First-principles data

Crystal  Space group  Method  Remark  Magnetic moment [μB per atom]
Rb2PtI2Br4  I4/mmm, No. 139  r²SCAN+rVV10  -  0.0
K2CuMoF6  P-3m1, No. 164  r²SCANh  -  0.0
Mg13Ni2Sn2  Immm, No. 71  r2SCAN  -  0.0
KNiSn3  Pm-3m, No. 221  r2SCAN  -  0.0
Dy2MgPd2  P4/mbm, No. 127  PBE  4f moments left out  0.0
beta-Li3N  -  PBE  -  0.0
perovskite TlMnO3  -  r²SCAN+U  -  0.8
Ca2IrAlP2  Ibam  vdW-DF3-opt2  -  0.0
MnFe2OsPt2  P4/mmm, No. 123  PBE  -  0.0
CaIrCd2  Cmcm, No. 63  r2SCAN  -  0.0
CrOF3  P42/mnm, No. 136  r²SCAN+rVV10  the magnetic order is undecided  0.2
LaPdGe  I41md  r2SCAN  -  0.0
InTa3O9  C2, No. 5  HSE06  -  0.0
ScAuSi  F-43m, No. 216  r2SCAN  -  0.0
Rb2AgFeCl6  Fm-3m, No. 225  r²SCAN+U  -  0.0
LiAlTe2  I-42d, No. 122  r²SCANh  -  0.0